amorphous In-Ga-Zn oxide (In:Ga:Zn = 2:1:2), Zn atom (bonded to 4 O; 3.97 Å from the defect) at an O vacancy (charge +2; the missing O was bonded to 1 In, 1 Ga and 1 Zn; nearest metals Zn at 2.7 Å, Zn at 2.7 Å, Ga at 2.8 Å, In at 3.1 Å and Ga at 3.6 Å) by LAK on r2SCAN geometries (remark: such values missed their lab check; a learned potential made the glass; includes a lasting rearrangement of the glass) → quadrupole coupling C_Q of ⁶⁷Zn -13.8 MHz
amorphous Ga-Zn oxide (Ga:Zn = 1:5), Zn atom (bonded to 4 O; 3.24 Å from the defect) at an O vacancy (charge +2; the missing O was bonded to 2 Ga and 1 Zn; nearest metals Zn at 2.3 Å, Ga at 2.9 Å, Ga at 2.9 Å, Zn at 3.0 Å and Zn at 3.2 Å) by HSE06 on r2SCAN geometries (remark: such values missed their lab check; a learned potential made the glass; includes a lasting rearrangement of the glass; the sign means little, as η is near 1) → quadrupole coupling C_Q of ⁶⁷Zn -32.7 MHz
a-In–Ga–Zn–O with cation ratio In:Ga:Zn = 1:1:4, Zn atom (bonded to 4 O; 3.86 Å from the defect) at an O vacancy (charge +2; the missing O was bonded to 1 In, 1 Ga and 2 Zn; nearest metals Zn at 2.1 Å, Zn at 2.3 Å, Ga at 2.3 Å, In at 2.6 Å and Ga at 2.9 Å) by r²SCAN (remark: such values missed their lab check; a learned potential made the glass) → quadrupole coupling C_Q of ⁶⁷Zn 13.1 MHz, field-gradient asymmetry η 0.21
a-In–Ga–Zn–O with cation ratio In:Ga:Zn = 1:3:2, Zn atom (bonded to 4 O; 2.63 Å from the defect) at an O vacancy holding two H (charge 0; as two H on metals; the missing O was bonded to 1 Ga and 3 Zn; nearest metals Zn at 1.7 Å, Zn at 2.0 Å, Ga at 2.3 Å, Zn at 2.9 Å and Ga at 3.2 Å) by HSE06 on r2SCAN geometries (remark: such values missed their lab check; a learned potential made the glass) → quadrupole coupling C_Q of ⁶⁷Zn 23.9 MHz
amorphous GaZnO_x (Ga/Zn = 1/2), Zn atom (bonded to 5 O at 1.98 to 2.26 Å), quenched, defect-free, sample ID 4 by r²SCAN (remark: such values missed their lab check; a learned potential made the glass) → quadrupole coupling C_Q of ⁶⁷Zn 10.5 MHz, field-gradient asymmetry η 0.85
amorphous InZnO_x (In/Zn = 2/1), Zn atom (bonded to 4 O at 1.96 to 2.06 Å), quenched, defect-free, sample ID 6 by HSE06 on r2SCAN geometries (remark: such values missed their lab check; a learned potential made the glass) → quadrupole coupling C_Q of ⁶⁷Zn -15.9 MHz
amorphous In-Zn oxide (In:Zn = 1:3), Zn atom (bonded to 3 O and 1 H; to 3 O without the defect; 1.66 Å from the defect) at an O vacancy with one H 3.0 Å away (charge -1; as H on metal; the missing O was bonded to 1 In and 3 Zn; the metals nearest to the vacant site are Zn at 1.4 Å, Zn at 1.5 Å, In at 2.1 Å, Zn at 2.5 Å and Zn at 3.2 Å) by LAK on r2SCAN geometries (remark: such values missed their lab check; a learned potential made the glass; it may ionize in a larger cell; metals trap two of the electrons, and in HSE06 such forms are almost never as stable as charge +1) → quadrupole coupling C_Q of ⁶⁷Zn 45.8 MHz
amorphous InZnO_x (In/Zn = 1/2), Zn atom (bonded to 4 O at 1.99 to 2.04 Å) (the lower in coupling of 2 such), quenched, defect-free, sample ID 5 by r²SCAN (remark: such values missed their lab check; a learned potential made the glass; the sign means little, as η is near 1) → quadrupole coupling C_Q of ⁶⁷Zn -16.4 MHz, field-gradient asymmetry η 0.91
amorphous InZnO_x (In/Zn = 1/5), Zn atom (bonded to 4 O at 1.91 to 2.01 Å) (the higher in coupling of 2 such), quenched, defect-free, sample ID 3 by r²SCAN (remark: such values missed their lab check; a learned potential made the glass) → quadrupole coupling C_Q of ⁶⁷Zn 18.9 MHz, field-gradient asymmetry η 0.41
a-In–Ga–Zn–O with cation ratio In:Ga:Zn = 1:1:2, Zn atom (bonded to 3 O; to 4 O without the defect; 2.68 Å from the defect) at an O vacancy (charge 0; the missing O was bonded to 1 In, 1 Ga and 2 Zn; nearest metals Ga at 1.6 Å, In at 1.6 Å, Zn at 2.7 Å, Zn at 2.9 Å and Ga at 3.1 Å) by HSE06 on r2SCAN geometries (remark: such values missed their lab check; a learned potential made the glass) → quadrupole coupling C_Q of ⁶⁷Zn 55.6 MHz
a-In–Ga–Zn–O with cation ratio In:Ga:Zn = 3:1:1, Zn atom (bonded to 4 O at 2.00 to 2.08 Å), quenched, defect-free, sample ID 7 by r²SCAN (remark: such values missed their lab check; a learned potential made the glass) → quadrupole coupling C_Q of ⁶⁷Zn 19.5 MHz, field-gradient asymmetry η 0.31
amorphous Ga-Zn oxide (Ga:Zn = 2:1), Zn atom (bonded to 4 O at 1.85 to 2.09 Å), defect-free, quenched sample 8 by r²SCAN (remark: such values missed their lab check; a learned potential made the glass) → quadrupole coupling C_Q of ⁶⁷Zn -26.7 MHz, field-gradient asymmetry η 0.42
amorphous In-Ga-Zn oxide (In:Ga:Zn = 3:1:2), Zn atom (bonded to 4 O; 3.25 Å from the defect) at an O vacancy holding one H (charge +1; as H on metal; the missing O was bonded to 1 In and 2 Zn; nearest metals Zn at 1.9 Å, Zn at 2.0 Å, In at 2.1 Å, In at 3.3 Å and Ga at 3.4 Å) by HSE06 on r2SCAN geometries (remark: such values missed their lab check; a learned potential made the glass) → quadrupole coupling C_Q of ⁶⁷Zn -33.1 MHz
low-density a-InGaZnO$_{4}$ (ρ = 5.53 g/cm³), Zn atom (bonded to 4 O; 3.42 Å from the defect) at an O vacancy with one H 4.3 Å away (charge +1; as H on metal; the missing O was bonded to 3 Ga and 1 Zn; the metals nearest to the vacant site are Ga at 2.1 Å, Zn at 2.2 Å, Ga at 2.4 Å, Ga at 2.5 Å and Ga at 3.1 Å) by HSE06 on r2SCAN geometries (remark: such values missed their lab check; a learned potential made the glass; the structure isn't a minimum in HSE06) → quadrupole coupling C_Q of ⁶⁷Zn -27.7 MHz
a-In–Ga–Zn–O with cation ratio In:Ga:Zn = 1:3:6, Zn atom (bonded to 3 O and 1 H; to 5 O without the defect; 1.70 Å from the defect) at interstitial H (charge -1; as H on metal; nearest metals Zn at 1.7 Å, Zn at 1.7 Å, Ga at 2.9 Å, Zn at 3.1 Å and Ga at 3.4 Å) by LAK on r2SCAN geometries (remark: such values missed their lab check; a learned potential made the glass; usually not the lowest form at this charge) → quadrupole coupling C_Q of ⁶⁷Zn -22.0 MHz
amorphous GaZnO_x (Ga/Zn = 1/1), Zn atom (bonded to 4 O; 3.34 Å from the defect) at an O vacancy holding one H (charge +1; as H on metal; the missing O was bonded to 2 Ga and 1 Zn; nearest metals Zn at 1.9 Å, Ga at 2.0 Å, Ga at 3.1 Å, Zn at 3.3 Å and Zn at 3.5 Å) by r²SCAN (remark: such values missed their lab check; a learned potential made the glass) → quadrupole coupling C_Q of ⁶⁷Zn 25.8 MHz, field-gradient asymmetry η 0.53
a-In–Ga–Zn–O with cation ratio In:Ga:Zn = 3:2:1, Zn atom (bonded to 4 O at 1.94 to 2.04 Å), quenched, defect-free, sample ID 6 by HSE06 on r2SCAN geometries (remark: such values missed their lab check; a learned potential made the glass) → quadrupole coupling C_Q of ⁶⁷Zn -9.7 MHz
a-In–Ga–Zn–O with cation ratio In:Ga:Zn = 2:1:3, Zn atom (bonded to 4 O and 1 H; to 4 O without the defect; 1.86 Å from the defect) at interstitial H (charge -1; as H on metal; nearest metals Zn at 1.7 Å, Zn at 1.8 Å, Zn at 1.9 Å, Ga at 3.5 Å and In at 3.5 Å) by LAK on r2SCAN geometries (remark: such values missed their lab check; a learned potential made the glass; usually not the lowest form at this charge; includes a lasting rearrangement of the glass) → quadrupole coupling C_Q of ⁶⁷Zn 23.1 MHz
a-In–Ga–Zn–O with cation ratio In:Ga:Zn = 2:3:1, Zn atom (bonded to 4 O; 2.32 Å from the defect) at an O vacancy (charge +2; the missing O was bonded to 1 In, 1 Ga and 1 Zn; nearest metals Zn at 2.3 Å, In at 2.4 Å, Ga at 2.6 Å, In at 3.0 Å and In at 3.2 Å) by LAK on r2SCAN geometries (remark: such values missed their lab check; a learned potential made the glass; includes a lasting rearrangement of the glass; the sign means little, as η is near 1) → quadrupole coupling C_Q of ⁶⁷Zn -15.1 MHz
amorphous GaZnO_x (Ga/Zn = 5/1), Zn atom (neighbours O at 1.95, 1.96 and 1.97 Å; H at 1.70 Å; nearest metal Ga at 2.96 Å; 1.7 Å from the defect) at interstitial H (charge -1; as H on metal; nearest metals Zn at 1.7 Å, Ga at 1.7 Å, Ga at 2.6 Å, Ga at 2.6 Å and Ga at 3.3 Å) by r²SCAN (remark: such values missed their lab check; a learned potential made the glass; usually not the lowest form at this charge) → quadrupole coupling C_Q of ⁶⁷Zn 25.7 MHz, field-gradient asymmetry η 0.38